Task: estimate the MVS result for TiNb₇Al₄C₄ (space group P3m1, #156).
Answer: mean density of states in a window of roughly ±0.4 eV centred on E_F 0.348 states/eV per atom

Q: What does GGA-PBEsol give for the (110) surface of Fe3Al2B2 (space group Cmmm) (14.2 Å film)?
A: The magnetic moment is 0.37 μB per atom.

Task: estimate the HSE result for the (001) surface of Au5Cu2 (space group C2/c) (10.9 Å film).
Answer: calculated bandgap energy 0.00 eV

Task: estimate the r²SCAN result for a sheet of Ta3WSe8.
Answer: work function φ 5.47 eV

Task: estimate the DFT-LDA result for LaRuNiAs₂ (space group P4/nmm, #129).
Answer: mean density of states in a window of roughly ±0.2 eV centred on E_F 0.603 states/eV per atom

Q: What does DFT-LDA give for Hf₂Zn₃Ga (space group Pmm2, #25)?
A: The mean density of states in a window of roughly ±0.4 eV centred on E_F is 0.459 states/eV per atom.

Task: estimate the HISS result for Ca₆NiAs₂ (space group P-62m, #189).
Answer: mean density of states in a window of roughly ±0.2 eV centred on E_F 0.453 states/eV per atom

Q: What does r²SCAN give for ScZrS (space group P4/nmm, #129)?
A: The mean atomic volume is 20.2 Å3/atom.

Q: What does TASK give for Sc₂GaF₉ (space group P-3m1, #164) (remark: doubtful)?
A: The m_e* is 5.57 m_0.

Q: What does mBEEF give for RbCrSe₂ (space group P-3m1, #164)?
A: The magnetic moment is 0.75 μB per atom.

Q: What does r²SCAN+D3(BJ)-ATM give for a cadmium atom occupying a copper lattice site (CdCu) in a sheet of CuC₄N₂H₄Cl₂ (1/4 substitution)?
A: The VBM depth below vacuum is 5.89 eV.

Q: What does r²SCAN give for a nickel atom occupying an aluminum lattice site (NiAl) in B8 aluminum arsenide (1/18 substitution)?
A: The mean density of states in a window of roughly ±0.4 eV centred on E_F is 0.220 states/eV per atom.